Relaxed structures from a DFT study of the reaction MoO2(acac)2* → MoO2(acac)* + acac* on Mo(321) precovered with 5.4 CH3 per nm²

They can include metastable forms and reference structures, such as a clean host or a free molecule. Learned potentials proposed many of the starting structures, and made any amorphous part.

A slab (C9H27Mo99), relaxed in rev-vdW-DF2 with the first 45 atoms held:
135
Lattice="13.6343 0 0 -5.9991 12.2436 0 0 0 27.5" pbc="T T F"
Mo 0 0 6
Mo 2.363 1.36 6
Mo 4.727 2.721 6
Mo 7.09 4.081 6
Mo 9.453 5.442 6
Mo -1.818 6.802 6
Mo 0.545 8.162 6
Mo 2.909 9.523 6
Mo 5.272 10.883 6
Mo 9.271 0.291 6.841
Mo 11.635 1.652 6.841
Mo 0.364 3.012 6.841
Mo 2.727 4.373 6.841
Mo 5.09 5.733 6.841
Mo 7.453 7.093 6.841
Mo -3.818 8.454 6.841
Mo -1.454 9.814 6.841
Mo 0.909 11.175 6.841
Mo 4.908 0.583 7.683
Mo 7.272 1.943 7.683
Mo 9.635 3.304 7.683
Mo -1.636 4.664 7.683
Mo 0.727 6.025 7.683
Mo 3.09 7.385 7.683
Mo 5.454 8.745 7.683
Mo 7.817 10.106 7.683
Mo -3.454 11.466 7.683
Mo 0.545 0.875 8.525
Mo 2.909 2.235 8.525
Mo 5.272 3.595 8.525
Mo 7.635 4.956 8.525
Mo 9.998 6.316 8.525
Mo -1.272 7.677 8.525
Mo 1.091 9.037 8.525
Mo 3.454 10.397 8.525
Mo 5.817 11.758 8.525
Mo 9.817 1.166 9.366
Mo 12.18 2.526 9.366
Mo 0.909 3.887 9.366
Mo 3.272 5.247 9.366
Mo 5.636 6.608 9.366
Mo 7.999 7.968 9.366
Mo -3.272 9.328 9.366
Mo -0.909 10.689 9.366
Mo 1.454 12.049 9.366
Mo 3.085 0.121 10.212
Mo 5.455 1.475 10.204
Mo 7.804 2.826 10.235
Mo 10.181 4.198 10.22
Mo -1.086 5.558 10.223
Mo 1.288 6.915 10.23
Mo 3.636 8.275 10.23
Mo 6.003 9.642 10.213
Mo -5.273 11 10.213
Mo 5.831 4.495 11.044
Mo 12.384 0.419 11.068
Mo 1.106 1.79 11.051
Mo 3.486 3.149 11.067
Mo 8.207 5.86 11.057
Mo -3.072 7.214 11.085
Mo -0.687 8.584 11.072
Mo 1.662 9.932 11.072
Mo 4.016 11.31 11.073
Mo 7.979 0.695 11.894
Mo 10.347 2.05 11.89
Mo -0.919 3.406 11.876
Mo 1.449 4.787 11.901
Mo 3.827 6.148 11.922
Mo 6.222 7.499 11.883
Mo 8.568 8.859 11.93
Mo -2.721 10.222 11.884
Mo -0.356 11.593 11.884
Mo 3.624 0.952 12.698
Mo 8.388 3.687 12.731
Mo 6.01 2.365 12.843
Mo 10.743 5.003 12.765
Mo -0.524 6.403 12.755
Mo 1.847 7.755 12.847
Mo 4.266 9.134 12.763
Mo 6.553 10.52 12.764
Mo -4.739 11.864 12.771
Mo 12.865 1.273 13.442
Mo 1.567 2.63 13.445
Mo 6.373 5.415 13.449
Mo 3.952 3.922 13.485
Mo -2.515 8.043 13.499
Mo -0.248 9.502 13.509
Mo 2.183 10.753 13.467
Mo 4.484 12.157 13.469
Mo 8.77 6.679 13.666
Mo 6.729 8.283 14.224
Mo -4.54 9.734 14.216
Mo -2.204 11.088 14.218
Mo 6.098 0.254 14.306
Mo 10.87 2.904 14.335
Mo 4.327 6.917 14.285
Mo 8.547 1.451 14.361
Mo -0.367 4.203 14.366
Mo 1.972 5.547 14.374
C 5.273 2.545 15.036
C 1.427 9.123 14.984
H 1.943 8.139 15.114
H 4.269 3.032 15.311
H 4.993 1.556 15.542
C 7.413 6.214 15.49
C -3.38 7.159 15.472
H 2.143 9.856 15.458
H 6.63 5.39 15.563
H -2.294 7.459 15.552
H 0.527 9.088 15.649
H 6.018 3.031 15.684
H 10.276 6.109 15.81
C 9.258 2.922 16.006
H 8.188 3.207 15.99
H 9.769 3.916 16.022
H -0.715 5.726 16.025
C 0.396 5.623 16.062
H 0.724 6.678 16.138
H 6.942 7.078 16.061
C 7.454 0.518 16.192
C -1.31 3.099 16.17
H 8.195 5.851 16.175
C 3.448 6.138 16.207
H 9.727 7.766 16.23
H 11.86 2.092 16.291
H -0.232 2.885 16.347
H 0.703 11.928 16.322
H 8.392 0.049 16.545
H 2.959 5.185 16.505
H 4.517 5.959 16.463
H 7.157 1.304 16.904
H 3.067 6.928 16.878
H 9.483 2.413 16.956
H -1.679 3.739 16.987
H 0.653 5.112 17.003
